First-principles data

ScTiPt2 (P4/mmm) | r2SCAN | maximum atomic magnetic moment μ_max 0.42 μ_B | μ0M 0.00 T | magnitude of the spin polarisation P at the Fermi energy 0.00 % | FM stabilisation energy against the most favourable competing order -16 meV per magnetic atom
MnS2 (Pa-3) | LDA | maximum atomic magnetic moment μ_max 0.98 μ_B | μ0M 0.30 T | magnitude of the spin polarisation P at the Fermi energy 99 % | FM stabilisation energy against the most favourable competing order 22 meV per magnetic atom [measured: MnS2 (pyrite, Pa-3): ordered moment = 5 μB (for Mn)]
orthorhombic Cr3BC (Cmcm) | r2SCAN | maximum atomic magnetic moment μ_max 1.04 μ_B | μ0M 0.00 T | magnitude of the spin polarisation P at the Fermi energy 0.00 % | FM stabilisation energy against the most favourable competing order -34 meV per magnetic atom
CsCuFe2Se3S (Imm2) | r2SCAN | maximum atomic magnetic moment μ_max 3.44 μ_B | μ0M 0.00 T | FM stabilisation energy against the most favourable competing order -388 meV per magnetic atom
LiTlRhMo2O3(PO4)3 (P21/m) | r2SCAN+U | maximum atomic magnetic moment μ_max 0.44 μ_B | μ0M 0.00 T | FM stabilisation energy against the most favourable competing order -61 meV per magnetic atom
rhombohedral Fe21Pd7N6 (R-3) | r2SCAN | maximum atomic magnetic moment μ_max 2.84 μ_B | μ0M 1.83 T | magnitude of the spin polarisation P at the Fermi energy 83 % | FM stabilisation energy against the most favourable competing order 57 meV per magnetic atom
orthorhombic Mo2Fe2GeSi (Pmc21) | r2SCAN | maximum atomic magnetic moment μ_max 2.60 μ_B | μ0M 0.00 T | magnitude of the spin polarisation P at the Fermi energy 0.00 % | FM stabilisation energy against the most favourable competing order -34 meV per magnetic atom
monoclinic TaNb2Se5 (P21/m) | r2SCAN+rVV10 (remark: the magnetic order is undecided) | maximum atomic magnetic moment μ_max 1.07 μ_B | μ0M 0.05 T | magnitude of the spin polarisation P at the Fermi energy 21 % | FM stabilisation energy against the most favourable competing order -1 meV per magnetic atom
SrFeAsO (I-4m2) | r2SCAN | maximum atomic magnetic moment μ_max 3.50 μ_B | μ0M 0.00 T | magnitude of the spin polarisation P at the Fermi energy 0.00 % | FM stabilisation energy against the most favourable competing order -254 meV per magnetic atom
tetragonal Ni3Pd4Cu (P4mm) | r2SCAN (remark: the magnetic order is undecided) | maximum atomic magnetic moment μ_max 0.90 μ_B | μ0M 0.37 T | magnitude of the spin polarisation P at the Fermi energy 56 % | FM stabilisation energy against the most favourable competing order 2 meV per magnetic atom
triclinic CoNiIr3In2 (P1) | r2SCAN (remark: the magnetic order is undecided) | maximum atomic magnetic moment μ_max 2.09 μ_B | μ0M 0.30 T | magnitude of the spin polarisation P at the Fermi energy 18 % | FM stabilisation energy against the most favourable competing order 0.0 meV per magnetic atom
rhombohedral Ni10Ge3O16 (R-3m) | r2SCAN+U (remark: the magnetic order is undecided) | maximum atomic magnetic moment μ_max 1.71 μ_B | μ0M 0.33 T | FM stabilisation energy against the most favourable competing order -59.3 meV per magnetic atom